Task: estimate the r2SCAN+rVV10 result for one hafnium atom on an unsupported, defect-free monolayer of InSe (relaxed adsorbed position, 64 atoms per periodic cell of the sheet).
Answer: E_HOMO − E_vac (atom side) -5.50 eV and lowest unoccupied level relative to vacuum on the atom side -4.20 eV

Task: estimate the HSE06+rVV10 on r2SCAN+rVV10 geometries result for one Ir atom on free-standing monolayer h-BN with a single B vacancy, at 4% biaxial tension (relaxed adsorbed position, 71 atoms per periodic cell of the sheet).
Answer: E_HOMO − E_vac (atom side) -5.86 eV and lowest unoccupied level relative to vacuum on the atom side -2.49 eV

Q: What does r2SCAN+rVV10 give for one Nb atom on free-standing monolayer 1H-MoS2 with a vacancy of one Mo and all its six S neighbours (where it lands, in a periodic sheet of 74 atoms)?
A: The E_HOMO − E_vac (atom side) is -5.83 eV and the lowest unoccupied level relative to vacuum on the atom side is -5.59 eV.

Task: estimate the HSE06+rVV10 on r2SCAN+rVV10 geometries result for one Pb atom on free-standing pristine monolayer GaSe (where it lands, in a periodic sheet of 64 atoms).
Answer: E_HOMO − E_vac (atom side) -4.33 eV and lowest unoccupied level relative to vacuum on the atom side -3.46 eV

Q: What does r2SCAN+rVV10 give for In adatom on free-standing h-BN monolayer with one 90°-rotated bond (Stone-Wales defect) (adsorption from the upper side, 72 sheet atoms per supercell) (remark: the atom heals the defect)?
A: The E_HOMO − E_vac (atom side) is -2.97 eV and the lowest unoccupied level relative to vacuum on the atom side is -2.40 eV.

Task: estimate the HSE06+rVV10 on r2SCAN+rVV10 geometries result for isolated Rh atom on free-standing monolayer octahedral (1T) PtSe2 with one Pt site vacant (adsorption from the upper side, 47 sheet atoms per supercell).
Answer: E_HOMO − E_vac (atom side) -5.40 eV and lowest unoccupied level relative to vacuum on the atom side -4.54 eV

Task: estimate the r2SCAN+rVV10 result for one Ca atom on free-standing monolayer 1H-MoSe2 with one Se vacancy in the upper face (where it lands from above, in a periodic sheet of 80 atoms).
Answer: E_HOMO − E_vac (atom side) -4.69 eV and lowest unoccupied level relative to vacuum on the atom side -3.81 eV

Task: estimate the r2SCAN+rVV10 result for one vanadium atom on an unsupported, defect-free monolayer of GaS (relaxed adsorbed position, 64 atoms per periodic cell of the sheet).
Answer: E_HOMO − E_vac (atom side) -4.64 eV and lowest unoccupied level relative to vacuum on the atom side -4.13 eV

Task: estimate the r2SCAN+rVV10 result for one W atom on a free-standing 1H-MoS2 monolayer with a top-bottom S vacancy pair at the closest possible separation (relaxed adsorbed position, 79 atoms per periodic cell of the sheet).
Answer: E_HOMO − E_vac (atom side) -5.29 eV and lowest unoccupied level relative to vacuum on the atom side -4.56 eV

Task: estimate the HSE06+rVV10 on r2SCAN+rVV10 geometries result for one Pb atom on free-standing monolayer h-BN with a single B vacancy whose 3 rim atoms are replaced by O (where it lands, in a periodic sheet of 71 atoms).
Answer: E_HOMO − E_vac (atom side) -3.90 eV and lowest unoccupied level relative to vacuum on the atom side -2.18 eV

Q: What does HSE06+rVV10 on r2SCAN+rVV10 geometries give for one rhodium atom on an unsupported 1H-WS2 monolayer with two neighbouring sulfur vacancies on the upper side (adsorption from the upper side, 79 sheet atoms per supercell)?
A: The E_HOMO − E_vac (atom side) is -5.88 eV and the lowest unoccupied level relative to vacuum on the atom side is -4.35 eV.

Task: estimate the HSE06+rVV10 on r2SCAN+rVV10 geometries result for free-standing monolayer 1H-MoS2 with three empty S columns encircling one ring and one adsorbed Pt atom (relaxed adsorbed position, 75 atoms per periodic cell of the sheet).
Answer: E_HOMO − E_vac (atom side) -6.01 eV and lowest unoccupied level relative to vacuum on the atom side -5.12 eV

Task: estimate the HSE06+rVV10 on r2SCAN+rVV10 geometries result for one bismuth atom on free-standing monolayer 1H-MoSe2 with a vacancy of one molybdenum and all its six selenium neighbours (relaxed adsorbed position, 74 atoms per periodic cell of the sheet).
Answer: E_HOMO − E_vac (atom side) -5.59 eV and lowest unoccupied level relative to vacuum on the atom side -5.06 eV

Q: What does r2SCAN+rVV10 give for one Zn adatom on free-standing monolayer 1H-MoS2 with a 21.8° pentagon-heptagon tilt boundary containing Mo-Mo bonds (relaxed adsorbed position, 120 atoms per periodic cell of the sheet) (remark: the cell has a second, opposite boundary)?
A: The E_HOMO − E_vac (atom side) is -5.41 eV and the lowest unoccupied level relative to vacuum on the atom side is -5.22 eV.

Q: What does r2SCAN+rVV10 give for one iron atom on a suspended hexagonal BN single layer with one boron monovacancy (relaxed adsorbed position, 71 atoms per periodic cell of the sheet)?
A: The E_HOMO − E_vac (atom side) is -5.14 eV and the lowest unoccupied level relative to vacuum on the atom side is -3.52 eV.

Q: What does HSE06+rVV10 on r2SCAN+rVV10 geometries give for single Cu atom on freestanding GaSe monolayer with one Se vacancy in the top Se layer (adsorption from the upper side, 63 sheet atoms per supercell)?
A: The E_HOMO − E_vac (atom side) is -4.97 eV and the lowest unoccupied level relative to vacuum on the atom side is -4.03 eV.